Computed values

crystal	space group	system	theory	remark	result
one tantalum atom on free-standing monolayer 1H-MoTe2 with oxygen in place of one tellurium of the upper face	-	-	RPBE on r²SCAN+rVV10 geometries	not checked against measurements; the top is a crossing of two electronic states; the path crosses beside the opening; a trap on the path costs more to leave; from below, a trap on the path costs more to leave	crossing barrier from the upper face to the lower face, with the landed adatom as initial state 3.89 eV; through-sheet diffusion barrier from below, starting at the landing site 0.29 eV
amorphous In-Ga-Zn-O (In:Ga:Zn = 4:1:1)	-	In atom (bonded to 5 O; 3.87 Å from the defect) at an O vacancy holding two H (charge 0; as two H on metals; the missing O was bonded to 4 In; nearest metals In at 2.1 Å, In at 2.2 Å, In at 2.3 Å, In at 2.4 Å and Ga at 3.2 Å)	r2SCAN	such values missed their lab check, which had only other elements; a learned potential made the glass	¹¹⁵In NQCC (C_Q) -193 MHz; EFG asymmetry parameter η 0.41
2-atom indium nucleus on the clean TiC(100) surface	-	lowest-energy structure found, unreacted with the surface	r²SCAN+rVV10	this method missed its lab check	per-atom dissociation energy of the supported cluster into isolated adatoms 0.04 eV; energy cost of splitting off one atom as an isolated adatom 0.08 eV; E_bind per atom, free-atom reference (positive = stable) 2.34 eV
a free-standing (010) film of 6 cation layers cut from polar orthorhombic (Pca21) Hf0.5Zr0.5O2	-	polar axis c, Hf and Zr in alternate planes, 2×1 cell, bare, doped with 1 La for Hf and 1 interstitial H per 53 Å² cell, dopants in the outermost cation layer	one-shot HSE06 on r²SCAN+rVV10 orbitals and geometries	the same calculation in r2SCAN+rVV10 missed its lab check; the doped film is only metastable with the dopants in the middle; includes a lasting rearrangement of the host with the dopants in the middle	segregation energy relative to the film center (negative if favorable) -1.787 eV per La
Fe_4 cluster supported on bare rutile TiO2(110)	-	adsorption only, no surface reaction	PBEsol	the same calculation in r2SCAN+rVV10 missed its lab check; depends on the slab's thickness	heaped or upright form energy, taken relative to the flat-lying form 0.37 eV
reaction Ni(tmeda)Cl2* → Ni(tmeda)Cl* + Cl* on Al/Ni-terminated NiAl(110) precovered with 3.0 CH3CH(CH2)CH3 per nm²	-	1.64 nm² cell, tmeda: tetramethylethylenediamine	r²SCAN+rVV10//rev-vdW-DF2	the same calculation in rev-vdW-DF2 missed its lab check on clean surfaces' barriers; the barrier may be far too high, as the path may not begin at the reactant's lowest pose; any barrier to entering the layer is left out; may be bound too weakly, as this method favours another spin	E_TS − E(gas-phase reactant) -0.83 eV
a-In-Zn-O (cation ratio In:Zn = 5:1)	-	O atom (neighbours In at 2.04 Å (which has 5 O), In at 2.08 Å (5 O), In at 2.20 Å (6 O)), pristine, quenched model 5, 1 eV broadening, energies calibrated against the measured ZnO peak	r²SCAN with half a core hole	such values missed their lab check; a learned potential made the glass	energy position of peak 5 of 5 in the O K-edge X-ray absorption near-edge structure 546.5 eV
4H-SiC(0001), with one OH on each top Si atom	-	ordered monolayer of the silanetriol C4H12O3Si (O-H* + R-Si(OH)3 → O-Si(OH)2R* + H2O, R = butyl), 4.88 molecules per nm², 2 per cell	rev-vdW-DF2	this kind of calculation missed its lab check; on the hexagonally stacked one of this polytype's two terraces; the silanes aren't cross-linked	d_SAM (top uncoated-surface atom to top adsorbate atom, excl. H) 6.8 Å
InGaZnO4	P2/m	substitutional rhodium on the gallium site (Rh_Ga), Ga and Zn ordered in rows, charge 0, spin 1, about Cs symmetry, nucleus: In with 6 O at 2.16 to 2.24 Å, 3.67 Å from the atom with the most spin	PBEsol on HSE06 geometries	the isotropic part lacks core polarization	indium-115 isotropic HFC constant 7.39 MHz; axial component of the ¹¹⁵In hyperfine tensor, (A∥ − a_iso)/2 0.56 MHz
atomic fluorine incorporated interstitially just below the (111)-oriented Pd surface	-	adsorbate density 10.1 F nm⁻² (6/cell), lowest-energy position of the weakest-bound atom for depths from 2.15 to 4.3 Å, remaining adsorbates on the surface	r²SCAN+rVV10 on rescaled rev-vdW-DF2 geometries	the same calculation in rev-vdW-DF2 missed its lab check on pure metals; metastable, as a structure with a displaced host atom lies over 1 eV lower; reference state: metastable, as a structure with a displaced host atom lies lower	E_rel with respect to F_ads 2.24 eV
supported In3 cluster on low-cristobalite SiO2(101) covered with OSiMe3 at 2.4 groups/nm² and OH at 2.4 groups/nm²	-	lowest-energy structure found, unreacted with the surface	rev-vdW-DF2	the same calculation in r2SCAN+rVV10 missed its lab check; an atom lies within the surface; may include a change of the surface itself	per-atom dissociation energy of the supported cluster into isolated adatoms 0.60 eV; energy cost of splitting off one atom as an isolated adatom 1.12 eV
amorphous In-Ga-Zn-O (In:Ga:Zn = 2:3:1)	-	Ga atom (bonded to 4 O at 1.82 to 1.87 Å), melt-quench model no. 3, without defects	r²SCAN with semicore states	such values missed their lab check; a learned potential made the glass	C_Q(⁷¹Ga) -8.0 MHz
reaction Ir(MeCp)(cod)* → Ir(cyclo[CCH2CH2CHCHCH2CH2CH])(MeCp)* + H* on Ir(111) precovered with 5.0 O per nm²	-	1.61 nm² cell, cod: 1,5-cyclooctadiene	RPBE//rev-vdW-DF2	the reactant is unbound in this method, so this means little	barrier height from the adsorbed reactant to the transition state 1.36 eV
H2O2 adsorbate on Si(111) with a complete Si–Cl termination layer	-	molecular adsorption, coverage 0.87 nm⁻²	ωB97M-V//r²SCAN+rVV10	not checked against measurements; at best metastable, as a reacted form is lower in r2SCAN+rVV10	adsorption energy (negative if bound) -0.19 eV
insertion channel of the gas-phase SiHCl + SiHCl3 reaction leading to SiH2ClSiCl3	-	-	PBE0-D3(BJ)//ωB97X-D3(BJ)	the same calculation in ωB97M-V missed its lab check on activation energies	H(TS) − H(separated reactants) at 298 K on the singlet (S = 0) surface -16.3 kJ/mol
luzonite Ga3AlAs4	-	substitutional rhodium on the aluminum site (Rh_Al), atomically ordered alloy, growth limit most favourable to defect formation, rhodium and aluminum chemical potentials of -1.3 and -1.03 eV, respectively, measured from the elements	r²SCAN with HSE06 band edges	a lower state may be missing; not checked against measurements	formation energy at the VBM for charge state +1 1.97 eV; formation energy at the VBM for charge state 0 2.62 eV